With r2SCAN meta-GGA, we obtain for Ta on Si's site at the perfect screw dislocation in Si (Fd-3m) (Burgers vector 1/2⟨110⟩, line along ⟨110⟩, core structure: glide set, reconstructed with a double period, one defect per 15.4 Å of line) a shortest interatomic distance from Ta in the bulk crystal (charge state 0) of 2.50 Å, a Löwdin charge of Ta in the bulk, charge state 0 of 0.65 e, a m_Hirshfeld(Ta) in the bulk, q = 0 of 0.65 μ_B and a ΔV_rel (bulk, q = 0) of 9.9 Å^3.